Calculated properties

With RPBE//r²SCAN+rVV10, we obtain for the reaction GeH4(g) + H* → GeH3* + H2(g) (exchange with a surface group; the molecule's H atom bonds to the surface group's H atom, and the rest of the molecule stays on the surface) at a surface N atom on H-covered InN(000-1) (H on three top atoms in four, 1.30 nm² cell) (remark: not checked against measurements; the saddle covers only part of the step) a forward reaction barrier from the adsorbed state of 1.30 eV, a saddle-point energy relative to the separated reactants of 1.40 eV, a reverse reaction barrier relative to the adsorbed product state of 0.81 eV and an overall energy barrier including desorption (largest rise from any state to a later one) of 1.40 eV.
Calculations on the etch step *AlBr + HBr(g) → *AlBr-Br + H (on 1 N), where Br is shared with Al (HBr splitting its H-Br bond; once the site has reacted with 1 HBr) on bare (10-10)-oriented AlN substrate (0.93 nm² cell) with HSE06-D3(BJ)//r²SCAN+rVV10 (remark: not checked against measurements; a barrierless path may exist; the molecule first splits at other atoms) yield a kinetic barrier relative to an intermediate state of 0.24 eV and a relative TS energy (separated reactants = 0) of -0.83 eV.
With r²SCAN+rVV10, we obtain for the reaction Hf-O + NH3 → Hf-NH2 + H-O of one molecule with one Hf-O bond in HfAl2O5 glass (at one 2.12 Å bond picked as typical, with the attacked Hf bonded to 6 O, and the leaving O to 2 Al and 1 Hf at angles of 117° and 132° to the bond) (remark: barely checked against measurements; a learned potential made the glass; other bonds change too; probably about 0.2 eV too low, to judge by coupled cluster on molecules; the search is unsure in glasses with a metal; includes the molecule's move from another atom, where it may react more easily; the attacked bond doesn't fully break) a transition-state energy above the molecule's lowest state beside the bond of 2.07 eV.
With PBE0-D3(BJ) on r²SCAN+rVV10 geometries, we obtain for the reaction Si-N + H2S → Si-SH + H-N of one molecule with one Si-N bond in Si2N2O glass (at the bond with the lowest transition state found) (remark: barely checked against measurements; a learned potential made the glass; probably about 0.2 eV too low, to judge by coupled cluster on molecules; the attacked bond doesn't fully break) a transition-state energy above the molecule's lowest state beside the bond of 0.89 eV.
Calculations on the reaction Si-O + NH3 → Si-NH2 + H-O of one molecule with one Si-O bond in borosilicate glass with four B to 15 Si (modelled as Si30B8O72) (at the bond with the lowest transition state found) with r²SCAN on r²SCAN+rVV10 geometries (remark: barely checked against measurements; the glass is a bond-switching model; probably about 0.2 eV too low, to judge by coupled cluster on molecules) yield a transition-state energy above the molecule's lowest state beside the bond of 0.57 eV.
With r²SCAN+rVV10, we obtain for the etch step (*Ge)2(*GeH)Ge(SH) + HCl(g) → (*Ge)(*GeH)GeCl(SH) + *GeH (HCl breaking the Ge-Ge back bond) on Ge(100)-(2×1) bearing one H and one SH per dimer, with the SH groups lined up along one side of the row (at a site where one Ge atom starts bonded to S at 2.26, Ge at 2.45, Ge at 2.46, Ge at 2.50 Å, 1.28 nm² cell) (remark: this method missed its lab check on barriers; a lower path may exist) an intrinsic barrier from the adsorbed state of 1.33 eV, a transition-state energy vs. reactants at infinite separation of 1.01 eV, a backward reaction barrier of 0.63 eV and an overall barrier (largest rise from any state to a later one) of 1.33 eV.
With rev-vdW-DF2//r²SCAN+rVV10, we obtain for the reaction O-H* + WF6 → O-WF5* + HF (first ligand exchange) on OH-functionalized amorphous SiO2 (4.1 groups/nm²) (1.45 nm² cell) (remark: r2SCAN+rVV10 missed its lab check on barriers; one patch of a glass that a learned potential made) an activation barrier, largest rise from a minimum to a saddle of 0.65 eV and a back-reaction barrier, largest climb from a minimum to a saddle point of 0.46 eV.
Calculations on the etch step SF6(g) → F and SF5, at the surface (SF6 breaking its S-F bond) on zb-ZnS(110), bare (1.22 nm² cell) with HSE06-D3(BJ)//r²SCAN+rVV10 (remark: not checked against measurements; a lower path may exist; its electronic state is in doubt; no saddle was found; other bonds change too) yield an intrinsic barrier from the adsorbed state of 2.61 eV and an overall barrier (largest rise from any state to a later one) of 2.61 eV.
With rev-vdW-DF2//r²SCAN+rVV10, we obtain for the reaction N-H* + SiH2Me2 → N-SiHMe2* + H2 (first ligand exchange) on β-phase Si3N4(0001) at coverages of 6.0 NH2 nm⁻² and 6.0 NH nm⁻² (1.50 nm² cell) (remark: r2SCAN+rVV10 missed its lab check on barriers) a barrier height ΔE‡ referenced to the adsorbed reactant state of 1.50 eV, a relative energy of the TS (separated reactants = 0) of 1.18 eV, a reverse barrier height measured from the adsorbed product state of 1.92 eV and an overall energy barrier including desorption (largest rise from any state to a subsequent one) of 1.50 eV.
With r²SCAN+rVV10, we obtain for the ligand transfer F* + BCl3 → Cl* + BFCl2, which hands Cl to a top Al atom (originally bonded to 2 O and 2 F) on fluorinated α-Al2O3(0001), with 10.2 F per nm² (1.37 nm² cell) (remark: this method missed its lab check on barriers; a lower path may exist; the starting site has a lower form) an intrinsic barrier from the adsorbed state of 0.07 eV, a transition-state energy vs. reactants at infinite separation of -0.43 eV and an activation energy of the reverse reaction, measured from the adsorbed products of 0.33 eV.
Calculations on the reaction Si-OH + HBr → Si-Br + H2O of one molecule with one Si-OH bond in amorphous SiO2 containing one OH for every six silicon atoms (simulated as Si36O75H6) (at the bond with the lowest transition state found) with rev-vdW-DF2 on r²SCAN+rVV10 geometries (remark: barely checked against measurements; the glass is a bond-switching model; probably about 0.2 eV too low, to judge by coupled cluster on molecules) yield a transition-state energy above the molecule's lowest state beside the bond of 0.71 eV.
With RPBE//r²SCAN+rVV10, we obtain for the reaction TiCl4 → TiCl3* + Cl* (dissociative adsorption) on bare β-Ga2O3(010) (1.37 nm² cell) (remark: r2SCAN+rVV10 missed its lab check on barriers; a higher saddle may lie on the way; a lower path may exist; other bonds change too; the saddle covers only a later part of the step) a forward barrier from the beginning of the reaction path of 0.00 eV and a saddle-point energy relative to the separated reactants of -1.44 eV.
Calculations on the ligand transfer F* + Sn(acac)2 → acac* + SnF(acac), which hands acac to a top Y atom (originally bonded to 8 F) on YF3 surface with (010) orientation (1.66 nm² cell) with rev-vdW-DF2//r²SCAN+rVV10 (remark: r2SCAN+rVV10 missed its lab check on barriers; a lower path may exist) yield a ΔE‡ from an intermediate of 0.38 eV, a transition-state energy vs. reactants at infinite separation of -0.77 eV and an activation energy of the reverse reaction, measured from the adsorbed products of 0.38 eV.
With RPBE//r²SCAN+rVV10, we obtain for the reaction Si-H* + Al(OMe)3 → Si-Al(OMe)2* + MeOH (ligand exchange on a hydrogen-ended surface) on Si(100)-(2×1), with one H on each dimer atom (1.18 nm² cell) (remark: not checked against measurements) a barrier height ΔE‡ referenced to the adsorbed reactant state of 0.81 eV, a relative energy of the TS (separated reactants = 0) of 1.14 eV, a reverse barrier height measured from the adsorbed product state of 0.73 eV and an overall energy barrier including desorption (largest rise from any state to a subsequent one) of 1.14 eV.
With HSE06-D3(BJ)//r²SCAN+rVV10 with a ωB97M-V cluster correction, we obtain for the etch step (*Ge)(*Si)GeF2 + HF(g) + H2O(g) → (*Si)GeF3 + *GeH + H2O(g) (HF breaking the Ge-Ge back bond, with H2O as the proton's relay; once the site has reacted with 1 HF) on Si0.5Ge0.5(100)-(2×1):H (one H per dimer atom) (at the Ge that starts bonded to F at 1.75, F at 1.77, Si at 2.39 and Ge at 2.42 Å, whose 2.42 Å bond breaks, 1.22 nm² cell) (remark: r2SCAN+rVV10 missed its lab check on barriers; one random arrangement of the alloy) a ΔE‡ relative to the adsorbed reactants of 1.97 eV, a relative TS energy (separated reactants = 0) of 1.08 eV and an activation energy of the reverse reaction starting from the adsorbed products of 1.44 eV.
With HSE06-D3(BJ)//r²SCAN+rVV10, we obtain for the reaction CH3* + H* → CH4(g) (recombinative desorption) at two bonded surface atoms (Ga-CH3 and As-H) on otherwise clean GaAs(110) at ε∥ = +3.0% (1.44 nm² cell) (remark: r2SCAN+rVV10 missed its lab check on barriers; a higher saddle may lie on the way) an activation energy of 1.67 eV and a reverse reaction barrier relative to the adsorbed product state of 1.92 eV.